Crystal	Symmetry	Case	Theory	Magnetization M [μ_B/atom]
rhombohedral RbFeF₆	R3̄	-	r²SCAN	0.38
Fe2Pd3Au	P4/mmm	spins ferromagnetic	OFR2	1.16
MnNi10	C2/m	+3.6% uniaxial strain along [010]	r²SCAN	0.94
MnTiBr6	R-3	-	TASK	0.62